{"compound": "Cu2O(100) with 5.6 bridging OH per nm² (a model of copper's native oxide)", "system": "reaction Mo(cht)(CO)3 → Mo(cht)(CO)2* + CO (Mo(cht)(CO)3 = tricarbonyl(cycloheptatriene)molybdenum), 1.43 nm² cell", "method": "optB88-vdW//r²SCAN+rVV10", "remark": "r2SCAN+rVV10 missed its lab check on barriers", "barrier height measured from the adsorbed state [eV]": 1.47, "transition-state level, with the zero of energy at the separated reactants [eV]": 0.48}
{"compound": "clean monoclinic HfO2(-111) surface", "system": "surface Hf atom (bonded to 6 O, and to N of the adsorbate; 1.1 Å below the adsorbate-free surface's top heavy atom) beside intact adsorbed SiMe2(NMe2)2, surface concentration Γ = 0.76 nm⁻²", "method": "HSE06 ΔSCF on r²SCAN+rVV10 geometries", "remark": "its lab check passed, but had no case like this; at best metastable, as a reacted form is lower; less sure for a transition metal in a compound", "binding energy offset of the hafnium 4f7/2 photoemission peak from the substrate's own peak [eV]": 0.22}
{"compound": "amorphous InGaZnO4 with an amorphous Al2O3 overlayer", "system": "O vacancy (charge 0; 0.4 Å into the amorphous Al2O3 from the interface; nearest its centre are Al at 1.6 Å, In at 2.0 Å and O at 2.2 Å) in a stack", "method": "PBEsol on HSE06 geometries", "remark": "atoms' shifts narrowly missed their lab check; one small model of the interface; includes a wider rearrangement of the stack", "defect-induced initial-state O 1s CLS of a single atom at 2.6 Å from the centre of the defect [eV]": -0.49, "defect-induced initial-state O 1s CLS of a single atom at 2.7 Å from the centre of the defect [eV]": 0.20, "initial-state contribution to the defect-induced O 1s binding-energy shift ΔE_B of an individual atom 2.9 Å from the defect center (algebraically lower of 2 distinct shifts at that distance) [eV]": 0.10, "defect-induced ΔE_B(O 1s) (initial state, one atom 2.9 Å from the defect center, higher of 2 distinct values there) [eV]": 0.16, "defect-induced initial-state O 1s CLS of a single atom at 3.0 Å from the centre of the defect [eV]": -0.07, "initial-state contribution to the defect-induced O 1s binding-energy shift ΔE_B of an individual atom 3.1 Å from the defect center (algebraically lower of 2 distinct shifts at that distance) [eV]": -0.33}
{"compound": "a-In–Ga–Zn–O with cation ratio In:Ga:Zn = 2:1:2", "system": "Ga atom (bonded to 4 O at 1.83 to 1.97 Å), melt-quench model no. 3, without defects", "method": "r²SCAN with semicore states", "remark": "such values missed their lab check; a learned potential made the glass", "⁷¹Ga quadrupole coupling constant (C_Q) [MHz]": 28.5}
{"compound": "amorphous In-Zn-O with In:Zn = 1:3", "system": "O vacancy (charge +1; the missing O was bonded to 1 In and 3 Zn; nearest metals In at 1.9 Å, Zn at 2.0 Å, Zn at 2.1 Å, Zn at 2.3 Å and Zn at 3.4 Å)", "method": "HSE06 on r²SCAN geometries", "remark": "not checked against measurements; a learned potential made the glass; it may ionize in a larger cell; this form is never the stable one in HSE06", "second-moment width √M_2 of the full In, Ga and H ESR hyperfine envelope [mT]": 353.6, "root-mean-square width of the entire electron spin resonance spectrum arising from indium, gallium and hydrogen hyperfine interactions (neglecting the nucleus that broadens it most) [mT]": 14.8, "unpaired-spin participation ratio relative to the cell size (about 150 atoms)": 0.049}
{"compound": "Al vacancy on Al/Cu-terminated θ-CuAl2(101)", "system": "outermost atoms shifted to the lowest-energy configuration found without enlarging the as-cut cell", "method": "RPBE + transition-state theory with r²SCAN vibrations", "remark": "the same calculation in r2SCAN missed its lab check on pure metals' adatoms; its lowest form is Al vacancy plus Al on Cu's site plus Cu on Al's site; this form of the face wouldn't be stable in equilibrium; the path runs obliquely to this direction", "log10 D_defect (cm²/s) at 300 °C, ∥ [-1-11]": -7.6}
{"compound": "the reaction C2H5* → CH3CH* + H* on Al/Rh-terminated RhAl(110)", "method": "rev-vdW-DF2", "C-H bond length in the transition state (breaking bond) [Å]": 1.68, "abs(ν_imag) at the TS, rigid slab [1/cm]": 711, "net charge on the adsorbate at the saddle point (Bader partitioning) [e]": -0.41, "ZPE difference between transition state and initial state [eV]": -0.15}
{"compound": "non-crystalline SiCN hydrogenated to 21 at.% H (cell formula Si46N32C26H28)", "system": "one Ar atom, most stable location in one simulation box, center-to-nearest-atom distance in undisturbed glass: 2.54 Å, shortest contact: Ar···H 2.57 Å", "method": "r²SCAN on r²SCAN+rVV10 geometries", "remark": "not checked against measurements; the glass is a bond-switching model", "E(host + dissolved gas) − E(host) − E(free gas) [eV]": -0.07}